## scandium zirconium nitride (ScZrN2) (P4/mmm), Sb replacing Sc, 1/8 substitution
HSE results
near-Fermi-level density of states (DOS, window half-width ≈ 0.4 eV): 0.182 states/eV per atom